Simulation summary

PBE run on Ni2Ta, (110) film, thickness ~11 Å, Ti replacing the outermost Ni atoms finished: work function φ = 4.43 eV